With PBEsol (partly with r²SCAN force constants) + T-matrix, we obtain for H at an interstitial site in m-hafnia (defect charge of +1) (remark: not checked against measurements; the defect's scattering is probably a little low; a charged defect's resonance can depend on the cell's size; the host's anharmonic force constants fit less well than usual) a lowest resonant phonon-scattering frequency (sharp or broad, from the scattering phase shifts) of 7.9 THz.
With PBEsol + non-self-consistent spin-orbit coupling on rescaled r²SCAN geometries, we obtain for a freestanding 3.66-nm-thick (001)-oriented thin film of Al3Zr (zirconium trialuminide) (I4/mmm) (D0₂₃ structure, 25 atomic layers, Al-terminated on both faces with the cut 2.14 Å above the next Al/Zr layer, 300 K, current along [010]) (remark: not checked against measurements) a ballistic conductance per width of 21.1 G₀/nm, a ballistic conductance per cross-sectional area of 0.448 ×10¹⁵ S/m², a ratio to the bulk's ballistic conductance per area of 1.02 and a ratio to the bulk's conductivity (at the same constant relaxation time) of 0.943.
Calculations on the Ge–vacancy pair in cubic diamond (carbon) (charge 0, spin 1, about D3d symmetry, nucleus: C with 4 C at 1.53 to 1.56 Å, 1.53 Å from the atom with the most spin, mean of 6 alike) with r²SCAN on HSE06 geometries (remark: in a test radical the isotropic part was over 25% off the all-electron value) yield an isotropic ¹³C hyperfine coupling a of -4.44 MHz and an axial ¹³C hyperfine coupling b (A∥ = a + 2b) of 0.45 MHz.
With PBEsol on r²SCAN geometries, we obtain for vanadium incorporated on the Mo sublattice in Mo2N (dimolybdenum nitride) (I41/amd) (remark: not checked against measurements; the host's order may not be its lowest; the perfect host can distort, which makes this less sure) a solution energy (against bulk V and bulk Mo) of -1.05 eV.
With RPBE//rev-vdW-DF2, we obtain for CH2C(O)CHCHCHCH adsorbed on the Pt(111) surface (remark: the same calculation in rev-vdW-DF2 missed its lab check) a formation energy (against CH4(g), H2O(g) and H2(g)) of 8.24 eV.
Calculations on Ce incorporated on the Sn sublattice in inverse spinel zinc orthostannate (P4122) with r2SCAN (remark: this charge state isn't settled) yield a distance from the Ce atom to its nearest neighbour, O (charge +1) of 2.13 Å and a displacement of the Ce atom from the lattice site (charge +1) of 0.22 Å.
Calculations on self-trapped holes (a peroxide at charge +2) in amorphous Ga-Zn oxide (Ga:Zn = 1:5) with HSE06 (remark: a learned potential made the glass; not checked against measurements, and a related check on crystals missed) yield a standard deviation over sites at the top of the valence band of the transition level (+2/0) of 0.20 eV and a standard deviation over sites at the top of the valence band of the transition level above valence band (+2/0) of 0.20 eV.
Calculations on substitutional silicon on an nickel site in a-Ni55W45 (site average) with r2SCAN (remark: this method missed its lab check; a learned potential made the glass; only 2 sites gave a value; sites were chosen for an easy hop of the host's atom) yield an activation energy of the vacancy hop relative to Ni's own (barrier difference less binding) of 0.05 eV.
Calculations on the reaction Co(cyclo[C(CHCH3)CHCHCHCH])* → Co* + cyclo[C(CHCH3)CHCHCHCH]* on Co/Si-terminated CoSi2(110) with harmonic transition-state theory on optB88-vdW//rev-vdW-DF2 (remark: the same calculation in rev-vdW-DF2 missed its lab check on barriers) yield a log10 of the backward rate constant in s⁻¹ (300 °C, per site at unit coverages) of 5.2.
With r²SCAN+rVV10 on rescaled r²SCAN geometries, we obtain for the bound C–vacancy pair, with the vacancy on the Si site, in ZrSi2 (zirconium disilicide) (Cmcm) (lowest-energy Si site, C coordinated by 2 Si) (remark: not checked against measurements) a binding energy of interstitial C to the vacancy (positive if they attract, without zero-point energy) of 1.65 eV and a binding energy of interstitial C to the vacancy (positive if they attract, with zero-point energy from r2SCAN) of 1.71 eV.
With RPBE//rev-vdW-DF2, we obtain for the reaction Ru(cod)(CO)3* → Ru(cod)(CO)2* + CO* on Ru(0001) precovered with 7.5 CO per nm² (1.59 nm² cell, cod: 1,5-cyclooctadiene) (remark: the top lies below the separated reactants or products) an energy of the transition state relative to the gas-phase reactant of 0.71 eV.
Calculations on the band of the symmetric C-H stretch of CH3 bonded to Si (3 modes per cell) at the reacting site after the step SiMe3(NMe2) → SiMe3* + NMe2* on bare copper (100) substrate (cell covering 1.0 square nanometres) with rev-vdW-DF2 (remark: the product may have lower forms) yield a mean length of the stretching bonds of 1.106 Å.